{"formula": "cubic AuIn₂", "sg": "Fm3̄m, no. 225", "case": "As(Au) center, 1 of 8 replaced", "xc": "r²SCAN+D3(BJ)-ATM", "remark": "doubtful", "ΔE_sub [eV]": 1.06}
{"formula": "monoclinic AuInTe₂", "sg": "P2₁, no. 4", "case": "Se(Te) center (4-fold site), 1 of 16 replaced", "xc": "r2SCAN", "remark": "doubtful: it includes the strain energy of another functional's geometry", "ΔE_sub [eV]": -0.21}
{"formula": "ZrVGe", "sg": "I4/mmm", "case": "Hf substituting for V, 1 in 10", "xc": "HSE06", "remark": "doubtful: it includes the strain energy of another functional's geometry", "ΔE_sub [eV]": 0.21}
{"formula": "Ti8C3N2", "sg": "C2/m", "case": "Nb substituting for Ti (next to 3 C and 1 N), 1 in 16", "xc": "PET-OMat-S (machine-learned potential)", "ΔE_sub [eV]": 0.46}